| Compound | Space group | Case | Method | Result |
|---|---|---|---|---|
| Hf3Zr | Pmm2 | - | r2SCAN | near-Fermi-level density of states (DOS, window half-width ≈ 0.2 eV) 0.716 states/eV per atom; mean magnitude of the group velocity on the Fermi surface 3.856 10⁵ m/s; directionally averaged bare plasma frequency 4.004 eV; directionally averaged resistivity–mean free path product 15.09 10⁻¹⁶ Ω m² |
| ZrNbSn | I4/mmm | biaxially strained by +2% in the (110) plane | LDA | near-Fermi-level density of states (DOS, window half-width ≈ 0.2 eV) 0.577 states/eV per atom; strain energy per atom 16.75 meV/atom; ⟨σ_∥⟩ (tension positive) 6.287 GPa |
| HfTe | P-6m2 | under an applied pressure of 8 GPa | HSE12s | near-Fermi-level density of states (DOS, window half-width ≈ 0.2 eV) 0.083 states/eV per atom |
| Mg2Sc2Cu | I4/mmm | -1.5% [100] uniaxial strain | HSE03 | near-Fermi-level density of states (DOS, window half-width ≈ 0.2 eV) 0.485 states/eV per atom |
| Co2N | Pnnm | - | LAK | near-Fermi-level density of states (DOS, window half-width ≈ 0.2 eV) 0.752 states/eV per atom |
| Pb7C3 | Imm2 | - | PBEsol | near-Fermi-level density of states (DOS, window half-width ≈ 0.2 eV) 0.412 states/eV per atom |
| YPt6B2 | P6/mmm | cell parameters taken from CaPt6B2 | optB86b-vdW | near-Fermi-level density of states (DOS, window half-width ≈ 0.2 eV) 0.291 states/eV per atom |
| TiIn3 | I4/mmm | - | r2SCAN | near-Fermi-level density of states (DOS, window half-width ≈ 0.2 eV) 0.484 states/eV per atom; mean magnitude of the group velocity on the Fermi surface 4.727 10⁵ m/s |
| Ta5Mo2 | R-3m | - | r2SCAN+D3(BJ)-ATM | near-Fermi-level density of states (DOS, window half-width ≈ 0.2 eV) 0.932 states/eV per atom |
| Ti3RuAg4 | P4/mmm | - | LDA (VWN) | near-Fermi-level density of states (DOS, window half-width ≈ 0.2 eV) 0.886 states/eV per atom; near-E_F spin polarization 2.06 %; max. atomic spin moment m_s 0.469 Bohr magnetons |
| MoAl | Pmma | - | vdW-DF3-opt1 | near-Fermi-level density of states (DOS, window half-width ≈ 0.2 eV) 0.581 states/eV per atom; mean magnitude of the group velocity on the Fermi surface 5.329 10⁵ m/s |
| Fe5S4 | I4/m | - | r2SCAN+rVV10 | near-Fermi-level density of states (DOS, window half-width ≈ 0.2 eV) 0.583 states/eV per atom; near-E_F spin polarization -18.22 %; max. atomic spin moment m_s 3.247 Bohr magnetons |